First-principles data

We ran HSE06 on Hf2CO (P4/nmm, #129) (remark: without LO-TO splitting) and found that its ω_max(Γ) is 580 1/cm.
When GaAl2P3 (P3m1, #156) (ε = -2.4% along [0001], all other strain components zero) is calculated with r2SCAN, the mean nearest-neighbour distance is 2.334 Å, the minimum first-shell distance around Al is 2.331 Å and the longest Al–neighbour distance in the first coordination sphere is 2.352 Å.